With optB88-vdW, we obtain for K substituting for Ca (K$_{Ca}$) in calcium metagermanate perovskite in Pnma (25% K) (remark: doubtful) a net spin magnetisation per cell of 0.490 μ_B and a largest local magnetic moment (spin contribution) of 0.055 μ_B.